Computed values

## tetragonal Zr<sub>2</sub>HfSiO<sub>8</sub> [I-42m]
HSE06 hybrid DFT results
remark: doubtful: it includes the strain energy of another functional's geometry
Zr<sub>3</sub>SiO<sub>8</sub>–Hf<sub>3</sub>SiO<sub>8</sub> mixing energy (I-42m endmembers as reference): 0.812 meV/atom